Mg3Y3PtSi2 [P-62m] by GGA-PBEsol -> atomic volume 20.8 A^3/atom